Computed values

DFT-PBEsol gives tetragonal TiAg3(001) (space group P4/nmm) an E_surf of 1.1 J/m2.
r2SCAN+rVV10 gives monoclinic KAg2Te2(111) (space group P21/m) an E_surf of 0.4 J/m2.
DFT-r2SCAN predicts that the (103) surface of TaPt2Be (space group P4/mmm) has an E_surf of 2.2 J/m2.
r2SCAN+U predicts that a (331) slab of galaxite (manganese(II) aluminate) (remark: may be polar) has an E_surf of 1.9 J/m2.
DFT-r2SCAN gives rhombohedral ZnMnO3(10-14) (space group R3c) (remark: may be polar) an E_surf of 1.5 J/m2.
r2SCAN+rVV10 gives cubic HgCd3Se4(310) (space group P-43m) (remark: perhaps lowered by a distortion) an E_surf of 0.5 J/m2.
DFT-r2SCAN predicts that orthorhombic La4Ga6O15(100) (space group Ima2) has an E_surf of 1.3 J/m2.
r2SCAN+rVV10 gives the (101) surface of Ga4GeSb2Te (space group I-42m) an E_surf of 0.8 J/m2.
r2SCAN+rVV10 predicts that the (10-2) surface of CsTeSe3 (space group P21/c) has an E_surf of 0.2 J/m2.
DFT-PBEsol predicts that the (111) surface of Li2RhGa (space group F-43m) has an E_surf of 1.0 J/m2.
DFT-r2SCAN predicts that the (112) surface of Li2ZnSiTe4 (space group I-42m) has an E_surf of 0.3 J/m2.
DFT-r2SCAN predicts that a (100) slab of tetragonal copper iron diselenide (CuFeSe2) (space group P-42m) (remark: may be polar) has an E_surf of 0.9 J/m2.
DFT-r2SCAN gives cubic Ho3Cu3Sb4(310) (space group I-43d) (remark: perhaps lowered by a distortion) an E_surf of 1.0 J/m2.
DFT-r2SCAN gives cubic Ca3Ni4Ga4(411) (space group I-43m) (no spin) an E_surf of 1.3 J/m2.
DFT-r2SCAN predicts that orthorhombic BiIn2Te3(001) (space group Immm) has an E_surf of 0.2 J/m2.
r2SCAN+rVV10 predicts that the (311) surface of ZnAl2S4 (space group Fd-3m) has an E_surf of 0.9 J/m2.
DFT-r2SCAN predicts that tetragonal Sr3Nb2O7(101) (space group I4/mmm) has an E_surf of 1.1 J/m2.
DFT-r2SCAN gives spinel cadmium indium oxide(311) (remark: may be polar) an E_surf of 1.4 J/m2.
DFT-r2SCAN predicts that the (041) surface of TaTe5 (space group Cmcm) has an E_surf of 0.1 J/m2.
DFT-r2SCAN predicts that monoclinic SrCaAl4O8(011) (space group P21) has an E_surf of 1.5 J/m2.
DFT-r2SCAN gives cubic Co7Pt(331) (space group Fm-3m) an E_surf of 2.4 J/m2.
DFT-r2SCAN gives CdSb-type zinc monoarsenide(101) an E_surf of 0.6 J/m2.
DFT-r2SCAN predicts that tetragonal MgZn7Sn8As16(100) (space group I-4) has an E_surf of 0.7 J/m2.
DFT-r2SCAN gives the (0001) surface of Mg3Rh2Cd3 (space group P-62m) an E_surf of 1.1 J/m2.